Au₄Ag₃Pd₅ in Pmm2 by r2SCAN meta-GGA => net moment 0.00 μB/atom
IrO₃ in P6₃22 by r2SCAN meta-GGA => net moment 0.00 μB/atom
TaOF₃ in I4/m by r²SCAN+rVV10 => net moment 0.00 μB/atom
Mg2Hf3O8 in P4332 by r²SCAN0 => net moment 0.00 μB/atom
InNb₅TiSb in Pmm2 by r2SCAN meta-GGA (remark: the magnetic order is undecided) => net moment 0.00 μB/atom
Cd3Zn17O20 in Pmm2 by PBE0 => net moment 0.00 μB/atom
BiSrNa in P-62m by r2SCAN meta-GGA => net moment 0.00 μB/atom
AlTcGe in I4mm by r2SCAN meta-GGA => net moment 0.00 μB/atom
ScNb3O6 in P6322 by r²SCANh => net moment 0.00 μB/atom
AlZn₃Cu₄ in R-3m by r2SCAN meta-GGA => net moment 0.00 μB/atom
RuSiSe in Pmn21 by r²SCAN+rVV10 => net moment 0.00 μB/atom
MgAl2SiP4 in Pmn21 by r2SCAN meta-GGA => net moment 0.00 μB/atom
ZnCuLaSb₂ in P3m1 by HSE06 hybrid DFT => net moment 0.00 μB/atom
MnCrVO6 in P-421m by HSEsol => net moment 0.00 μB/atom
Cu₂BaO₄ in I4₁/a by r2SCAN meta-GGA => net moment 0.00 μB/atom
Ca2Th4P5 in I4/mmm by r2SCAN meta-GGA => net moment 0.00 μB/atom
CdCu₂BS₃Br in Pmn2₁ by HSE06 hybrid DFT => net moment 0.00 μB/atom
RbAsP₂O₇ in C2 by r2SCAN meta-GGA => net moment 0.00 μB/atom
CdAsP in Pna21 by r²SCAN+rVV10 => net moment 0.00 μB/atom
PbBa₃Se₄ in Pm-3m by r²SCAN+rVV10 => net moment 0.00 μB/atom
Ti5Cd4C3 in R-3m by r2SCAN meta-GGA => net moment 0.00 μB/atom
CuBaTeF in P4/nmm by r²SCAN+rVV10 => net moment 0.00 μB/atom
Ta₃Y₂LaO₁₂ in C2/c by r2SCAN meta-GGA => net moment 0.00 μB/atom
Cd₂Mg₂Te₃I₂ in I-4m2 by rev-vdW-DF2 => net moment 0.00 μB/atom